Calculations on Mg2 Se1 Te1 [P4/mmm, #123] with r2SCAN yield a mass per unit volume of 4.515 g/cm3, a mean NN distance of 2.855 Å, a unit-cell edge length a of 4.054 Å, a unit-cell parameter c of 5.710 Å and a closest interatomic contact involving magnesium of 2.855 Å.